| crystal | space group | system | functional | remark | result | experiment |
|---|---|---|---|---|---|---|
| O3-CoLiO2(11-20) | - | 4.2 Å film | GGA-PBEsol | - | work function 4.39 eV | CoLiO2 (R-3m): work function 4.36 eV (p-type) |
| InGaPAs | R3m | Ge substituting for P, 1 in 7 | PBEsol+D3(BJ) | doubtful: it includes the strain energy of another functional's geometry | substitution energy 1.51 eV | - |
| monoclinic NbYO4 | P21 | - | MACE-MPA-0 (machine-learned potential) | - | bulk modulus 129 GPa | - |
| W2Mo2Ge3Si5 | Pm | neutral Ge vacancy (next to 2 Ge, 1 Mo, 3 Si and 4 W), 24-atom cell | optB88-vdW | - | density of states within about 0.4 eV of the Fermi level 0.399 states/eV per atom | - |